Computed values

Crystal	Symmetry	Theory	Remark	Result
Zn2Al2S5	P21	r²SCAN	-	lattice thermal conductivity κ_a at 300 K from r2SCAN BTE calculations 8.44 W/m-K; lattice thermal cond. κ_latt ∥ b (T = 300 K, r2SCAN, Boltzmann eq.) 10.48 W/m-K; phonon thermal conductivity along the c axis at 300 K from r2SCAN Boltzmann transport calculations 7.63 W/m-K; MFP below which phonons contribute 50% of κ_lat at 300 K (r²SCAN, BTE) 204.6 nm; r2SCAN-BTE orientationally averaged lattice thermal conductivity at 300 K in the isotopically pure limit 8.99 W/m-K; τ_4ph⁻¹/τ_tot⁻¹ for heat-carrying modes (r2SCAN-BTE, T = 300 K) 6.9 %
Ba3Zn2P4	C2/m	r²SCAN	without scattering by electrons	lattice thermal conductivity κ_a at 300 K from r2SCAN BTE calculations 1.90 W/m-K; lattice thermal cond. κ_latt ∥ b (T = 300 K, r2SCAN, Boltzmann eq.) 2.46 W/m-K; phonon thermal conductivity along the c axis at 300 K from r2SCAN Boltzmann transport calculations 1.73 W/m-K; r2SCAN-BTE orientationally averaged lattice thermal conductivity at 300 K in the isotopically pure limit 2.07 W/m-K; phonon thermal conductivity κ_ph in the direction where it is highest, from the Boltzmann equation with r2SCAN at 300 K 2.46 W/m-K
CuMgGaTe3	Cm	r²SCAN+rVV10	-	lattice thermal conductivity κ_a at 300 K from r2SCAN BTE calculations 6.87 W/m-K; lattice thermal cond. κ_latt ∥ b (T = 300 K, r2SCAN, Boltzmann eq.) 8.81 W/m-K; phonon thermal conductivity along the c axis at 300 K from r2SCAN Boltzmann transport calculations 6.85 W/m-K; MFP below which phonons contribute 50% of κ_lat at 300 K (r²SCAN, BTE) 105.5 nm; r2SCAN-BTE orientationally averaged lattice thermal conductivity at 300 K in the isotopically pure limit 7.73 W/m-K; τ_4ph⁻¹/τ_tot⁻¹ for heat-carrying modes (r2SCAN-BTE, T = 300 K) 16.5 %
ErSiO	R-3m	r²SCAN	-	lattice thermal conductivity κ_a at 300 K from r2SCAN BTE calculations 18.07 W/m-K; lattice thermal cond. κ_latt ∥ b (T = 300 K, r2SCAN, Boltzmann eq.) 18.07 W/m-K; phonon thermal conductivity along the c axis at 300 K from r2SCAN Boltzmann transport calculations 7.61 W/m-K; MFP below which phonons contribute 50% of κ_lat at 300 K (r²SCAN, BTE) 63.0 nm; r2SCAN-BTE orientationally averaged lattice thermal conductivity at 300 K in the isotopically pure limit 14.80 W/m-K; τ_4ph⁻¹/τ_tot⁻¹ for heat-carrying modes (r2SCAN-BTE, T = 300 K) 3.6 %